With mBJ, we obtain for hexagonal InGaO3 (at the r2SCAN geometry) a calculated band-gap energy of 3.76 eV. Measurements on InGaO3 (β-Ga2O3 type, C2/m) find a band gap of 3.3 eV (approximate). With HSE, we obtain for HoIr (Pm-3m) (remark: 4f moments left out) a spin contribution to the Ir magnetic moment of 0.29 Bohr magnetons. Calculations on Rb4Ge(P2Se6)2 (Pca21) with r²SCAN+rVV10 yield a calculated smallest direct band-gap energy E_g,dir of 1.68 eV. With MS2, we obtain for rock salt niobium(IV) carbide (Fm-3m) a modulus of elasticity in shear (isotropic) of 219 GPa, an effective isotropic Young modulus Y of 534 GPa, an effective isotropic Poisson ratio of 0.220, a C11 of 711 GPa, a C12 of 121 GPa and a C13 of 121 GPa. As measured, it has a shear modulus of 167 GPa (average shear modulus), a Young's modulus of 580 GPa, a Poisson's ratio of 0.21 (fcc), a C11 of 620 GPa (rock salt, single crystal) and a C12 of 200 GPa (rock salt, single crystal).